First-principles data

According to DFT (PBEsol), La3LuRu4Sn2 in Amm2 has a theoretical band gap of 0.00 eV.

As measured, unstrained Al2Se3 (wurtzite, P63mc) has a band gap of 3.1 eV (298 K). At the HSE06 hybrid DFT level, Al2Se3 in Pna21 (-0.8% uniaxial strain along [100]) shows a theoretical smallest direct gap of 1.911 eV.

According to DFT (PBEsol), Ga6AsBi5 in C222 (on the lattice of Ga6AsSb5) has a density of states within about 0.4 eV of the Fermi level of 0.075 states/eV per atom.

At the PET-MAD-S 1.6 (machine-learned potential) level, Pd6AuLi in P4/mmm shows a shear modulus (Hill average) of 39.23 GPa, a Young's modulus (Hill average) of 107.6 GPa, an elastic constant C11 of 165.0 GPa, an elastic constant C12 of 131.8 GPa, an elastic constant C13 of 123.3 GPa and an elastic constant C33 of 170.0 GPa.